First-principles data

At the r²SCAN level, tetragonal Er2Fe3Si5 in P4/mnc shows a K_0 of 140 GPa.